Computed values

When H_i defect in amorphous In-Ga-Zn oxide, cation ratio In:Ga:Zn = 3:1:1 (In–H–In bridge in charge state -1, bonds of 1.82 and 2.17 Å, min. H···O separation 2.62 Å) is calculated with r²SCAN (remark: a learned potential made the glass; this method's wavenumbers just missed their lab check), the highest harmonic wavenumber of H is 1486 cm-1 and the Bader charge of H is -0.45 e.
When interstitial H in amorphous In-Ga-Zn oxide (In:Ga:Zn = 2:1:2) (charge -1, with H bonded to Zn at 1.63 Å, Ga at 1.78 Å, and 2.55 Å from the nearest O) is calculated with r²SCAN (remark: a learned potential made the glass; this method's wavenumbers just missed their lab check), the highest harmonic wavenumber of H is 1620 cm-1 and the Bader charge of H is -0.44 e.
We ran r²SCAN on one H trapped in an O vacancy in amorphous InGaZnO4 (Zn–H–Zn bridge in charge state -1, bonds of 1.61 and 2.00 Å, min. H···O separation 2.47 Å) (remark: a learned potential made the glass; this method's wavenumbers just missed their lab check) and found that its highest harmonic wavenumber of H is 1614 cm-1 and its Bader charge of H is -0.43 e.
When an O vacancy filled by one H in amorphous In-Ga-Zn oxide, In:Ga:Zn atomic ratio 1:4:1 (Ga–H–Ga bridge in charge state -1, bonds of 1.67 and 1.90 Å, min. H···O separation 2.42 Å) is calculated with r²SCAN (remark: a learned potential made the glass; this method's wavenumbers just missed their lab check), the highest harmonic wavenumber of H is 1549 cm-1 and the Bader charge of H is -0.48 e.
We ran r²SCAN on an O vacancy filled by one H in amorphous In-Ga-Zn oxide, In:Ga:Zn atomic ratio 5:1:6 (charge -1, with H bonded to In at 1.82 Å, Zn at 2.17 Å, In at 2.42 Å, and 2.40 Å from the nearest O) (remark: a learned potential made the glass; this method's wavenumbers just missed their lab check) and found that its highest harmonic wavenumber of H is 1455 cm-1 and its Bader charge of H is -0.43 e.
We ran r²SCAN on an O vacancy holding one H in amorphous Ga-Zn oxide (Ga:Zn = 5:1) (Ga–H–Ga bridge in charge state -1, bonds of 1.55 and 2.13 Å, min. H···O separation 2.69 Å) (remark: a learned potential made the glass; this method's wavenumbers just missed their lab check) and found that its highest harmonic wavenumber of H is 1949 cm-1 and its Bader charge of H is -0.41 e.
When an O vacancy holding one H in amorphous In-Ga-Zn oxide (In:Ga:Zn = 1:3:2) (charge +1, with H bonded to Ga at 1.71 Å, Zn at 1.72 Å, and 2.65 Å from the nearest O) is calculated with r²SCAN (remark: a learned potential made the glass; this method's wavenumbers just missed their lab check), the highest harmonic wavenumber of H is 1514 cm-1 and the Bader charge of H is -0.46 e.
When an O vacancy holding one H in amorphous Ga-Zn oxide (Ga:Zn = 1:2) (charge +1, with H bonded to Ga at 1.61 Å, Zn at 1.91 Å, and 2.62 Å from the nearest O) is calculated with r²SCAN (remark: a learned potential made the glass; this method's wavenumbers just missed their lab check), the highest harmonic wavenumber of H is 1713 cm-1 and the Bader charge of H is -0.41 e.
When an O vacancy holding one H in amorphous In-Ga oxide (In:Ga = 1:5) (q = +1, H–Ga = 1.62 Å, H–In = 2.19 Å, nearest O at 2.57 Å from H) is calculated with r²SCAN (remark: a learned potential made the glass; this method's wavenumbers just missed their lab check), the highest harmonic wavenumber of H is 1678 cm-1 and the Bader charge of H is -0.46 e.
When H interstitial in an amorphous Ga-Zn mixed oxide (Ga:Zn = 1:5 by moles of metal) (charge: -1, H–Zn bonds: 1.68 Å, 2.01 Å, 2.16 Å, H to nearest O: 2.55 Å) is calculated with r²SCAN (remark: a learned potential made the glass; this method's wavenumbers just missed their lab check), the highest harmonic wavenumber of H is 1367 cm-1 and the Bader charge of H is -0.46 e.
When H interstitial in an amorphous In-Zn mixed oxide (In:Zn = 5:1 by moles of metal) (In–H–In bridge in charge state -1, bonds of 1.89 and 1.98 Å, min. H···O separation 2.41 Å) is calculated with r²SCAN (remark: a learned potential made the glass; this method's wavenumbers just missed their lab check), the highest harmonic wavenumber of H is 1269 cm-1 and the Bader charge of H is -0.42 e.
We ran r²SCAN on H_i defect in amorphous In-Ga-Zn oxide, cation ratio In:Ga:Zn = 2:1:1 (q = -1, H–Zn = 1.62 Å, H–Ga = 1.83 Å, nearest O at 2.45 Å from H) (remark: a learned potential made the glass; this method's wavenumbers just missed their lab check) and found that its highest harmonic wavenumber of H is 1699 cm-1 and its Bader charge of H is -0.46 e.
We ran r²SCAN on one H trapped in an O vacancy in amorphous Ga2O3 (charge: +1, H–Ga bond: 1.58 Å, nearest O to H: 2.55 Å) (remark: a learned potential made the glass; this method's wavenumbers just missed their lab check) and found that its highest harmonic wavenumber of H is 1804 cm-1 and its Bader charge of H is -0.44 e.
We ran r²SCAN on an O vacancy holding one H in amorphous In-Ga oxide (In:Ga = 3:1) (In–H–In bridge in charge state +1, bonds of 1.92 and 2.14 Å, min. H···O separation 2.52 Å) (remark: a learned potential made the glass; this method's wavenumbers just missed their lab check) and found that its highest harmonic wavenumber of H is 1234 cm-1 and its Bader charge of H is -0.49 e.
We ran r²SCAN on an O vacancy holding one H in amorphous Ga-Zn oxide (Ga:Zn = 2:1) (charge -1, with H bonded to Ga at 1.61 Å, Zn at 1.87 Å, and 2.43 Å from the nearest O) (remark: a learned potential made the glass; this method's wavenumbers just missed their lab check) and found that its highest harmonic wavenumber of H is 1784 cm-1 and its Bader charge of H is -0.46 e.
When H_i defect in amorphous In-Ga-Zn oxide, cation ratio In:Ga:Zn = 1:3:6 (Ga–H–Ga bridge in charge state -1, bonds of 1.58 and 1.96 Å, min. H···O separation 2.42 Å) is calculated with r²SCAN (remark: a learned potential made the glass; this method's wavenumbers just missed their lab check), the highest harmonic wavenumber of H is 1853 cm-1 and the Bader charge of H is -0.46 e.
When H_i defect in amorphous In-Ga-Zn oxide, cation ratio In:Ga:Zn = 2:2:1 (charge: -1, H–Ga bond: 1.58 Å, nearest O to H: 2.57 Å) is calculated with r²SCAN (remark: a learned potential made the glass; this method's wavenumbers just missed their lab check), the highest harmonic wavenumber of H is 1763 cm-1 and the Bader charge of H is -0.42 e.
We ran r²SCAN on interstitial H in amorphous In-Ga-Zn oxide (In:Ga:Zn = 1:1:2) (charge -1, with H bonded to Zn at 1.67 Å, In at 1.90 Å, and 2.37 Å from the nearest O) (remark: a learned potential made the glass; this method's wavenumbers just missed their lab check) and found that its highest harmonic wavenumber of H is 1732 cm-1 and its Bader charge of H is -0.46 e.
When an O vacancy filled by one H in amorphous In-Ga-Zn oxide, In:Ga:Zn atomic ratio 10:1:1 (In–H–In bridge in charge state -1, bonds of 1.80 and 2.12 Å, min. H···O separation 2.27 Å) is calculated with r²SCAN (remark: a learned potential made the glass; this method's wavenumbers just missed their lab check), the highest harmonic wavenumber of H is 1664 cm-1 and the Bader charge of H is -0.45 e.
We ran r²SCAN on interstitial H in amorphous In-Zn oxide (In:Zn = 1:2) (charge -1, with H bonded to Zn at 1.63 Å, Zn at 1.71 Å, and 2.51 Å from the nearest O) (remark: a learned potential made the glass; this method's wavenumbers just missed their lab check) and found that its highest harmonic wavenumber of H is 1500 cm-1 and its Bader charge of H is -0.41 e.
We ran r²SCAN on interstitial H in amorphous Ga-Zn oxide (Ga:Zn = 1:1) (charge -1, with H bonded to Ga at 1.54 Å, and 2.24 Å from the nearest O) (remark: a learned potential made the glass; this method's wavenumbers just missed their lab check) and found that its highest harmonic wavenumber of H is 2023 cm-1 and its Bader charge of H is -0.33 e.
When an O vacancy filled by one H in amorphous In-Ga-Zn oxide, In:Ga:Zn atomic ratio 3:2:1 (charge: -1, H–In bond: 1.71 Å, nearest O to H: 2.51 Å) is calculated with r²SCAN (remark: a learned potential made the glass; this method's wavenumbers just missed their lab check), the highest harmonic wavenumber of H is 1775 cm-1 and the Bader charge of H is -0.34 e.
When an O vacancy filled by one H in amorphous In-Ga-Sn oxide, In:Ga:Sn atomic ratio 4:1:1 (In–H–In bridge in charge state -1, bonds of 1.93 and 2.02 Å, min. H···O separation 2.38 Å) is calculated with r²SCAN (remark: a learned potential made the glass; this method's wavenumbers just missed their lab check), the highest harmonic wavenumber of H is 1365 cm-1 and the Bader charge of H is -0.49 e.
When interstitial H in amorphous In-Ga-Zn oxide (In:Ga:Zn = 1:1:4) (charge -1, with H bonded to Ga at 1.53 Å, In at 2.32 Å, and 2.09 Å from the nearest O) is calculated with r²SCAN (remark: a learned potential made the glass; this method's wavenumbers just missed their lab check), the highest harmonic wavenumber of H is 2114 cm-1 and the Bader charge of H is -0.41 e.